Simulation summary

r²SCAN predicts that Li3MgHf8Zr4N16 (space group No. 12) has a net magnetic moment of 0.00 μB/atom.

r²SCAN predicts that ordered ScZr0.5Ti0.5N2 (space group No. 166) has a logarithmic mean energy of the phonons that couple in r2SCAN of 38.1 meV, a London penetration depth without defects in r2SCAN of 43 nm, a coherence length without defects in r2SCAN of 193 nm, a spread of the superconducting gap over the Fermi surface in r2SCAN of 40 % and a product of λ and the phonons' mean square energy in r2SCAN of 1071 meV².

r2SCAN+rVV10 gives a (102)-oriented P4O6Se surface (space group No. 14) a surface energy of 0.17 J/m2.

r²SCAN predicts that Mo2Pt (space group No. 63) has a volume of 15.5 Å³/atom.

r²SCAN predicts that NdZn2Al2 (space group No. 139) has a shear modulus of 57 GPa and a Young's modulus of 140 GPa.

HSE06 with spin-orbit coupling where it matters, averaged at 300 K gives Tl4O3 (space group No. 11) (carriers: both) a mean hole mass in HSE06 of 0.84 mₑ.

r2SCAN+rVV10 predicts that CaO2 (space group No. 142) has a volume of 12.5 Å³/atom.

r2SCAN+U predicts that CuBO3 (space group No. 62) has a net magnetic moment of 0.00 μB/atom.